Simulation summary

Compound, System, Theory, Remark, log10 k_fwd (k_fwd in s⁻¹) at 250 °C
non-crystalline Si3N4 with 4.3 surface NH2 and 4.3 surface NH per square nanometer, "reaction C3H7Cl2Si* + H* → C3H8 + Cl2Si* at a full inhibitor layer of trichloro(propyl)silane (bound by Si(nPr)Cl3 + H* → SiC3H7Cl2* + HCl; 2.6 per nm²), 1.16 nm² supercell", transition-state theory on rev-vdW-DF2//r²SCAN+rVV10, r2SCAN+rVV10 missed its lab check on layers' densities and losses; its edge-sharing tetrahedra may be unusually reactive; one patch of a glass that a learned potential made; the slab has a lower form; with estimated vibrations, -16.5